With DFT-HSE06, we obtain for Li$_{4}$Lu$_{2}$O$_{5}$ (space group Cmmm, orthorhombic) a calculated E$_{g}$ (direct) of 4.42 eV.
With DFT-HSE06, we obtain for Ag$_{2}$BeSnTe$_{4}$ (space group I$\bar{4}$2m, tetragonal) a calculated E$_{g}$ (direct) of 0.31 eV and a calculated E$_{g}$ (with SOC) of 0.06 eV.
Calculations on olivine-type Ca$_{2}$SiSe$_{4}$ with DFT-HSE06 yield a calculated E$_{g}$ (direct) of 3.46 eV and a calculated E$_{g}$ (with SOC) of 3.42 eV.
Calculations on PbLa$_{3}$O$_{6}$ (space group R$\bar{3}$, rhombohedral) with DFT-HSE06 yield a calculated E$_{g}$ (direct) of 3.28 eV, a calculated E$_{g}$ (with SOC) of 3.12 eV, a density ρ of 6.69 g/cm³ and a formation energy ΔE$_{cp}$ relative to the most competing phases of 41 meV atom⁻¹.
With DFT-r2SCAN, we obtain for Mg$_{2}$HgTe$_{3}$ (space group P3m1, trigonal) a calculated E$_{g}$ (direct) of 0.94 eV.
With DFT-r2SCAN, we obtain for AgIn3P2Te2 (space group P-4m2) a calculated E$_{g}$ (direct) of 0.31 eV.
Calculations on SrCuScTe3 (space group Pnma) with DFT-r2SCAN yield a calculated E$_{g}$ (direct) of 0.52 eV.
With DFT-HSE06, we obtain for α-Ga4GeO8 (space group C2/m) a calculated E$_{g}$ (direct) of 4.27 eV, a density ρ of 5.64 g/cm³ and a formation energy ΔE$_{cp}$ relative to the most competing phases of -5 meV atom⁻¹.
With DFT-HSE06, we obtain for InTa$_{3}$O$_{9}$ (space group P2$_{1}$/m, monoclinic) a calculated E$_{g}$ (direct) of 4.58 eV and a calculated E$_{g}$ (with SOC) of 4.49 eV.
Calculations on Al$_{3}$BN$_{4}$ (space group Pmn2$_{1}$, orthorhombic) with DFT-HSE06 yield a calculated E$_{g}$ (direct) of 6.04 eV.
Calculations on ordered In$_{0.5}$Ga$_{0.5}$As$_{0.5}$P$_{0.5}$ (space group R3m, rhombohedral) with DFT-HSE06 yield a calculated E$_{g}$ (direct) of 0.65 eV, a calculated E$_{g}$ (with SOC) of 0.53 eV, a density ρ of 4.96 g/cm³ and a formation energy ΔE$_{cp}$ relative to the most competing phases of 87 meV atom⁻¹.
Calculations on Cd$_{2}$ScSbO$_{6}$ (space group R3, rhombohedral) with DFT-HSE06 yield a calculated E$_{g}$ (direct) of 3.64 eV and a calculated E$_{g}$ (with SOC) of 3.63 eV.
Calculations on double perovskite Ba$_{2}$MnMoO$_{6}$ with DFT-HSE06 yield a calculated E$_{g}$ (direct) of 2.27 eV.
With DFT-HSE06, we obtain for Na$_{2}$UTeO$_{7}$ (space group Ama2, orthorhombic) a calculated E$_{g}$ (direct) of 3.90 eV.
Calculations on LiPbP$_{3}$O$_{9}$ (space group P$\bar{1}$, triclinic) with DFT-HSE06 yield a calculated E$_{g}$ (direct) of 6.33 eV.
Calculations on CuFeO$_{3}$ (space group C2/m, monoclinic) with r²SCAN+U yield a calculated E$_{g}$ (direct) of 0.36 eV.